Q: What does vdW-DF-cx give for a Pb_{Si} center in A15 Mo₃Si (on 1 of 8 sublattice sites)?
A: The density of states within about 0.4 eV of the Fermi energy is 0.505 states/eV per atom.

Q: What does WC give for the (110) surface of RbAlO2 (space group I-42d) (15.8 Å film)?
A: The CBM depth below vacuum is 1.27 eV.

Task: estimate the r2SCAN result for the (112̄0) facet of hexagonal Co₃Ag (space group #187) (6.4 Å thick layer).
Answer: density of states within about 0.2 eV of the Fermi energy 0.698 states/eV per atom, spin polarization around the Fermi energy -57.80 % and highest spin magnetic moment among all atomic sites 2.115 μB

Task: estimate the PBEsol result for a Cd_{Al} center in GdAlO₃ perovskite (space group #62) (with 25% cadmium).
Answer: unit-cell edge length a 5.545 Å, unit cell dimension b 7.619 Å, unit-cell parameter c 5.284 Å, average distance from the dopant site to its 6 nearest neighbors 2.172 Å and ΔV/V (per-atom volumes) 8.258 %

Q: What does PBEsol give for a neutral Ba vacancy in BaMgS2O8 (space group R-3) (48-atom cell, from the pure elements)?
A: The energy of formation is 10.97 eV.

Task: estimate the r2SCAN result for tetragonal Pd₅PtAl₂ (space group #139).
Answer: Debye temperature ΘD from the average sound velocity 325.6 K

Q: What does HSE06 give for a Ga_{Si} center in akimotoite (MgSiO₃) (space group #148) (on 1 of 8 sublattice sites)?
A: The calculated largest gap near EF is 7.136 eV, the calculated highest occupied to lowest unoccupied eigenvalue gap is 0.000 eV, the cell spin magnetic moment is 1 μB and the highest spin magnetic moment among all atomic sites is 0.124 μB.
Measurements on undoped MgSiO3 (enstatite, Pbca) find a band gap of 8.8 eV (300 K, normal-incidence specular reflectance).

Task: estimate the PET-MAD-S 1.6 (machine-learned potential) result for Sr2Ag2In (space group P4/mbm).
Answer: incompressibility 34 GPa

Task: estimate the r²SCAN-L result for an Auᵢ⁰ center in orthorhombic Au₈Ag₃Ga₂ (space group #65) (supercell of 26 atoms).
Answer: density of states within about 0.4 eV of the Fermi energy 0.307 states/eV per atom

Task: estimate the HSE12s result for a (101) film of Nb₂Pt (thickness ≈ 12 Å, Hf substituted for the outermost Nb).
Answer: vacuum work function 4.01 eV

Task: estimate the r2SCAN result for the (112̄0) facet of trigonal Ti₂TaMo₃ (space group #156) (4.5 Å thick layer).
Answer: average nearest-neighbour interatomic distance 2.593 Å, film thickness (nucleus to nucleus) 2.344 Å and shortest interatomic distance 2.560 Å

Q: What does r2SCAN give for orthorhombic Co₆Ni₃Cu (space group #38)?
A: The density of states within about 0.2 eV of the Fermi energy is 0.684 states/eV per atom, the spin polarization around the Fermi energy is -60.39 % and the highest spin magnetic moment among all atomic sites is 1.982 μB.